Simulation summary

LiPbSeI (#160) by DFT-PBEsol -> enthalpy of formation -0.92 eV atom⁻¹